First-principles data

With DFT-HSE06, we obtain for Au on Ge's site in Ge4SeS3 (P-1) (an ordered alloy, on the 2i site with 2 S + 1 Se neighbours at a mean 2.48 Å) (remark: spin-orbit coupling matters here, and is left out; less sure for a partly filled d or f shell) an E(1-/3-) - E_VBM of 1.25 eV and an E_CBM - E(1-/3-) of 0.39 eV.
Calculations on cubic Al3Sc (Pm-3m) (L1_2 structure, uniaxial compression along [110], all other stress components relaxed) with DFT-r2SCAN (remark: past the first instability in r2SCAN) yield a strain energy at 18% compressive strain of 608.0 meV per atom, a strain energy at 20% compressive strain of 803.7 meV per atom, a strain energy at 22% compressive strain of 1039.9 meV per atom, a strain energy at 24% compressive strain of 1323.8 meV per atom, a strain energy at 26% compressive strain of 1662.2 meV per atom and a strain energy at 28% compressive strain of 2060.8 meV per atom.